Computed values

A (010) slab of LuTaO<sub>4</sub> (lutetium tantalate) (space group Pc) (10.1 Å thick film) was studied in revPBE, where its E<sub>vac</sub> − E<sub>CBM</sub> equals 3.3 eV.